First-principles data

formula & space group & functional & remark & result \\
\hline
BaNi3(CO3)4 & R32 & r2SCAN+U & - & maximum integrated spin magnetization within an atomic sphere 1.73 μB \\
YbCu$_{2}$ & Imma & r2SCAN & - & product of resistivity and electron mean free path along the least favourable axis 17.2 ×10⁻¹⁶ Ω m² \\
O9 S2 U1 & P-1 & r2SCAN+SOC & - & valence-band spin-splitting energy 0.00 meV; valence-band linear Rashba/Dresselhaus spin-splitting coefficient 0.00 eV Å; spin splitting of the conduction band 0.00 meV; CB spin-splitting coefficient α 0.00 eV Å \\
K$_{2}$CaP$_{2}$O$_{6}$ & C2/m & r2SCAN+SOC & - & r2SCAN band gap with spin-orbit coupling 5.70 eV \\
La$_{3}$Rh$_{2}$Cu$_{2}$Si$_{4}$ & Immm & r2SCAN & - & average Bader volume of La 21.5 Å^3; average Bader volume of Rh 19.2 Å^3; average Bader volume of Cu 18.1 Å^3; average Bader volume of Si 18.6 Å^3 \\
Bi$_{2}$SnF$_{8}$ & C2/m & r2SCAN & elastically unstable & density 7.21 g/cm³ \\
RbWOBr4 & C2/m & r2SCAN+U+rVV10 & - & B$_{0}$ 27 GPa \\
BaNi$_{4}$Sb$_{2}$ & R$\bar{3}$m & r2SCAN & - & ε″ (interband, 3 eV) 7.1; ε″ (interband, 5 eV) 7.2 \\
KGdHgTe$_{3}$ & Cmcm & HSE06 & - & theoretical VBM–CBM gap 1.64 eV \\
MnFe$_{3}$ & P6$_{3}$/mmc & r2SCAN & - & ε″ (interband, 3 eV) 19; ε″ (interband, 5 eV) 7.5 \\
Ba$_{3}$CaLa$_{2}$Cu$_{6}$O$_{13}$ & Cm & HSE06 & - & maximum magnitude of the atomic-sphere moment μ(Cu) 0.69 μB \\
ScZr$_{2}$Ga$_{2}$ & P4/mbm & r2SCAN & - & g(E$_{F}$) 0.80 per eV per atom \\